{"compound": "(101) surface of α-cristobalite SiO2 with 4.9 Q³ silanols/nm²", "system": "band of the wag of CH2 bonded to C and Mo (mixed with the rock of CH3 bonded to C; one mode per cell) at the reacting site after the step O-MoCl4* + BEt3 → O-MoEtCl3* + BEt2Cl (earlier: MoCl5 binds at O-H and loses Cl as HCl), 1.6 nm² cell", "method": "rev-vdW-DF2", "remark": "not checked against measurements; the product may have lower forms", "integrated IR absorption intensity per cell, polarised along the surface normal [km/mol]": 0.6}
{"compound": "SiO2 on (001) silicon (model 3)", "system": "O atom (bonded to 2 Si at 1.61 to 1.67 Å with an angle of 134°; 3.0 Å from the defect's centre; 1.4 Å into the amorphous SiO2 from the interface) at a Si dangling bond (backed by three Si, a centre of the Pb family) with B in place of the Si (charge -1; spin moment 1 μB; 1.1 Å into the Si from the interface) in a stack", "method": "HSE06 ΔSCF", "remark": "atoms' shifts narrowly missed their lab check; one small model of the interface; the mean of any spin-split line", "change in the same atom's O 1s binding energy on introducing the defect [eV]": -0.63}
{"compound": "pristine Si(001)(2×1)", "system": "band of the symmetric Si-H stretch of SiH2 bonded to Cl and Ge (one mode per cell) at the reacting site after the step SiH3Cl(g) → SiH2Cl* + H* (at neighbouring atoms of two dimers in one row (bare Si and bare Ge)), 2.4 nm² cell", "method": "rev-vdW-DF2", "remark": "not checked against measurements; the product may have lower forms", "integrated IR absorption intensity per cell, polarised along the surface normal [km/mol]": 16}
{"compound": "Si2H6* + Cl* → SiH3SiH2* + HCl* on Mo3Si(110) (Si termination, precovered with 8.9 Cl per nm²)", "system": "1.35 nm² cell", "method": "optB88-vdW//rev-vdW-DF2", "remark": "the same calculation in rev-vdW-DF2 missed its lab check on clean surfaces' barriers; an adsorbed state may be short-lived; the layer rearranges into a higher form than its reference, and a lower one may exist; the barrier may be too high, as the path starts above the reactants' lowest state; the surface itself rearranges", "reaction barrier referenced to the separately adsorbed reactants [eV]": 1.76}